DFT results

r2SCAN+rVV10 run on amorphous SiO2 with 4.1 F per nm², etch step (*O)SiF3 + HCl(g) → *OH + SiClF3(g) (HCl breaking the last Si-O back bond; once the site has reacted with 2 HF), at the Si that starts bonded to F at 1.56, F at 1.57, F at 1.57 and O at 1.60 Å, whose 1.60 Å bond breaks, 1.45 nm² cell (remark: one patch of a glass that a learned potential made; one site of one small amorphous model; the surface is metastable, as it has a lower form) finished: interatomic distance between the newly bonded O and H atoms in the product = 0.97 Å